| Compound | Space group | Method | E_form [eV per atom] |
|---|---|---|---|
| LaSbO4 | C2/c | HSE | -2.44 |